We ran v2-sregTM on the Nb-Mo-Ag-Al compound Nb3Mo3AgAl [R3] and found that its density of electronic states g(E) within roughly 0.4 eV on either side of the Fermi level is 1.059 states/eV per atom.